Simulation summary

Within rev-vdW-DF2, the band of the O-H stretch of hydrogen-bonded OH bonded to Si (the higher in wavenumber of 2 such; 2 modes per cell) at the reacting site before the step O-H* + HfCl4 → O-HfCl3* + HCl on hydroxylated α-quartz SiO2(0001) with 9.7 geminal Si–OH per nm² (1.4 nm² cell) (remark: not checked against measurements) is found to have an absolute IR intensity A per cell (E-field perpendicular to the surface) of 0.0 km/mol.
The band of the symmetric As-H stretch of AsH2 bonded to Si (one mode per cell) at the reacting site after the step AsH3(g) → AsH2* + H* (at an adatom and the nearest rest atom (bare Si and bare Si)) on clean Si(111)(2×2) with adatoms (1.5 nm² cell) was studied in r²SCAN+rVV10 (remark: not checked against measurements; the product may have lower forms), where its absolute IR intensity A per cell (E-field perpendicular to the surface) equals 2.1 km/mol.